Computed values

Within r²SCAN, the (11-21) surface of SnGe2 in P-3m1 is found to have a surface energy σ of 0.90 J m⁻².